| compound | space group | case | method | remark | calculated band gap [eV] | lab value |
|---|---|---|---|---|---|---|
| Li$_4$VH$_4$ | I4/m, #87 | - | optB88-vdW | not the ground state; doubtful: so small a gap may close between the k-points | 0.04 | - |
| YSn$_3$ | Fm-3m, #225 | pressure: 2 GPa | r2SCAN+D3(BJ)+SOC | - | 0.00 | - |
| sinoite (disilicon dinitride oxide) | - | -2% uniaxial strain parallel to [100] | PBE0@PBE | - | 7.52 | - |
| HfZrTi$_2$S$_8$ | Pm, #6 | - | PBE0+D3(BJ)-ATM | - | 1.99 | - |
| scheelite-type NaO$_4$I | - | - | r2SCAN | - | 2.64 | - |
| Cu$_2$InAlO$_4$ | R-3m, #166 | +2% uniaxial strain parallel to [0001] | PBEsol | - | 0.56 | - |
| HfZr$_2$C$_2$N | P3m1, #156 | - | PBE | - | 0.00 | - |
| CuAu-ordered Ga$_{0.5}$Al$_{0.5}$As | P-4m2, #115 | (001) biaxial strain, ε = -1.5% | PBE | - | 0.92 | - |
| GeF$_2$ (germanium difluoride) | Fm-3m, #225 | - | HSE06@PBE | - | 5.13 | - |
| defect chalcopyrite CdGa2Te4 | I-4 | +0.75% uniaxial strain along [001] | HSE06@PBE | - | 1.65 | - |
| W$_2$O$_3$S$_3$ | Cmm2, #35 | pressure: 4 GPa | PBEsol | - | 0.00 | - |
| In$_5$P$_3$AsSb | R3m, #160 | - | r2SCAN | - | 0.00 | - |
| PbF2 | Fm-3m | - | PBE | - | 4.42 | band gap = 5.0 eV (CaF2 type, approximate) |
| NaSnN | P6$_3$mc, #186 | - | PBEsol | - | 1.05 | - |
| tetragonal hafnium oxide | - | +2.4% [001] uniaxial strain, lateral dimensions fixed | HSE06@PBE | - | 6.46 | unstrained HfO2 (monoclinic, P21/c): band gap = 5.8 eV |
| CdGa$_2$SnO$_6$ | P-3m1, #164 | - | HSE03 | - | 0.30 | - |
| Ag$_2$AuSn | P3m1, #156 | (0001) biaxial strain, ε = +1% | PBEsol | - | 0.00 | - |
| ordered In0.5Ga0.5AlO3 | Cm | ε_biax = +4.5% in the (010) plane | PBE0@PBE | - | 4.57 | - |
| Zr$_2$SSe$_2$Te | P3m1, #156 | -1% uniaxial strain parallel to [1-100] | PBEsol | - | 0.00 | - |
| Sn3Si | P-4m2 | - | r2SCAN | - | 0.00 | - |
| MgHgO2 | P3m1 | - | RPBE | - | 0.00 | - |
| Na3AgS2 | Ibam | +1% biaxial strain in the (001) plane | PBEsol | - | 2.18 | - |
| NbZr$_2$O$_6$ | P-3m1, #164 | +3.6% biaxial strain in (0001), no Poisson relaxation | PBEsol | - | 0.00 | - |
| hexagonal close-packed yttrium | - | - | rSCAN | - | 0.00 | band gap = 0 eV (α, a metal, no gap) |